Simulation summary

r2SCAN on r2SCAN+rVV10 geometries predicts that a C atom (bonded to H, 2 C and Hf; one of 10 alike) of intact adsorbed HfCp2Me2 on (110) surface of molybdenum with a 2×1 superstructure of oxygen in threefold hollows at half-monolayer coverage (adsorption density 0.89 nm⁻²) (remark: at best metastable, as a reacted form is lower) has a ground-state Bader charge of C of -0.23 e and a spread of initial-state C 1s binding-energy shifts over like sites (maximum minus minimum) of 0.28 eV.

r2SCAN on r2SCAN+rVV10 geometries gives a C atom (bonded to 3 H and Si; one of 3 alike) of intact adsorbed SiMe3Cl on Ru(0001)-(2×2) with 0.25 ML of O in hcp sites (adsorption density 0.99 nm⁻²) (remark: at best metastable, as a reacted form is lower; the hole is probably overscreened in this small cell) a C Bader charge (core-hole state, incl. hole charge) of -1.44 e and an extra electrons in the adsorbate's Bader volumes with the core hole relative to the ground state (overestimate of charge transfer) of 0.27.

r2SCAN on r2SCAN+rVV10 geometries predicts that a C atom (in CO; bonded to O, and to C and Si of the surface) of reacted CO (turned into C2H3O (with CH3 from the slab, on Si)) on (101)-oriented α-cristobalite SiO2 with 4.9 × 10¹⁴ surface Si-CH3 groups/cm² (adsorption density 0.61 nm⁻²) (remark: other products may be lower; less sure, as electrons probably drifted into a level that the hole pulls down) has a C Bader charge (core-hole state, incl. hole charge) of -0.29 e and an extra electrons in the adsorbate's Bader volumes with the core hole relative to the ground state (overestimate of charge transfer) of 0.84.

r2SCAN on r2SCAN+rVV10 geometries gives a C atom (in CHO2; bonded to H and 2 O) of reacted HCOOH (split into CHO2 (on Hf) and H (on O)) on amorphous HfO2 with 6.7 OH per nm² (coverage 0.84 per nm²) (remark: one small patch, and a learned potential made the glass; other products may be lower) a ground-state Bader charge of C of 1.68 e.

r2SCAN on r2SCAN+rVV10 geometries predicts that a C atom (in C6H16NSi; bonded to H, 2 C and N; one of 2 alike) of reacted SiH3(NiPr2) (split into C6H16NSi (on Si) and H (on Si)) on bare Si(100), with buckled dimers (p(2×2)) (coverage 0.85 per nm²) (remark: other products may be lower) has a ground-state Bader charge of C of 0.29 e, a C Bader charge (core-hole state, incl. hole charge) of -0.77 e, an extra electrons in the adsorbate's Bader volumes with the core hole relative to the ground state (overestimate of charge transfer) of 0.30 and a spread of initial-state C 1s binding-energy shifts over like sites (maximum minus minimum) of 0.24 eV.

r2SCAN on r2SCAN+rVV10 geometries gives a C atom (bonded to 2 H, C and S) of intact adsorbed EtSH on clean (100)-oriented TiN surface (adsorption density 0.86 nm⁻²) (remark: the hole is probably overscreened in this small cell) a C Bader charge (core-hole state, incl. hole charge) of -1.07 e and an extra electrons in the adsorbate's Bader volumes with the core hole relative to the ground state (overestimate of charge transfer) of 0.82.

DFT (r2SCAN) predicts that C on O's site next to a vacancy of O in monoclinic ZrO2 (P21/c) (charge 0, on the O site with 3 Zr at 2.05 to 2.16 Å and the O site with 4 Zr at 2.15 to 2.27 Å, atom: C with 4 Zr at 2.09 to 2.26 Å and 1 O at 2.71 Å, part of the defect) has a ground-state Bader charge of C of -1.87 e.

r2SCAN on r2SCAN+rVV10 geometries gives a surface C atom (bonded to 4 Si, and to Ru of the adsorbate; 0.6 Å below the adsorbate-free surface's top heavy atom) beside reacted RuO4 (split into ORu (on C and Si) and 3 × OH (with H from the slab, on Si)) on 4H-SiC(0001) slab with one H atom bonded to each top-layer Si atom (adsorption density 1.02 nm⁻²) (remark: other products may be lower) a ground-state Bader charge of C of -2.66 e and a C Bader charge (core-hole state, incl. hole charge) of -2.32 e.

r2SCAN on r2SCAN+rVV10 geometries gives a C atom (in C12H27HfO3; bonded to 3 H and C; one of 9 alike) of the adsorbed product of the step N-H* + Hf(OtBu)4 → N-Hf(OtBu)3* + tBuOH on NH2/NH-terminated β-Si3N4(0001) with 6.0 NH2 nm⁻² and 6.0 NH nm⁻² (adsorption density 0.67 nm⁻²) (remark: the product may have lower forms) a ground-state Bader charge of C of 0.02 e, a C Bader charge (core-hole state, incl. hole charge) of -1.10 e, an extra electrons in the adsorbate's Bader volumes with the core hole relative to the ground state (overestimate of charge transfer) of 0.08 and a spread of initial-state C 1s binding-energy shifts over like sites (maximum minus minimum) of 0.24 eV.

r2SCAN on r2SCAN+rVV10 geometries gives a C atom (in C4F3; bonded to F and 2 C, and to Ru of the surface) of reacted hexafluorobutadiene (split into 3 × F (on Al and Ru) and C4F3 (on Al and Ru)) on clean (110)-oriented RuAl surface (adsorption density 1.00 nm⁻²) (remark: other products may be lower) a ground-state Bader charge of C of 0.52 e, a C Bader charge (core-hole state, incl. hole charge) of -0.58 e and an extra electrons in the adsorbate's Bader volumes with the core hole relative to the ground state (overestimate of charge transfer) of 0.93.

r2SCAN on r2SCAN+rVV10 geometries predicts that a C atom (bonded to 2 H and 2 C) of gaseous cyclopentadiene (CpH) (molecule in vacuo) has a ground-state Bader charge of C of 0.04 e and a C Bader charge (core-hole state, incl. hole charge) of -1.12 e.

DFT (r2SCAN) gives a C-for-Al substitution complexed with a N-for-O substitution in α-aluminium oxide (charge -2, atom: C with 1 N at 1.22 Å, part of the defect) a ground-state Bader charge of C of 0.99 e.

r2SCAN on r2SCAN+rVV10 geometries predicts that a C atom (in C9H17N2Zr; bonded to H, 2 C and Zr; one of 5 alike) of reacted ZrCp(NMe2)3 (split into C9H17N2Zr (on Ir) and C2H6N (on Ir)) on bare Ir(111) (coverage 0.98 per nm²) (remark: other products may be lower) has a ground-state Bader charge of C of -0.18 e and a spread of initial-state C 1s binding-energy shifts over like sites (maximum minus minimum) of 0.26 eV.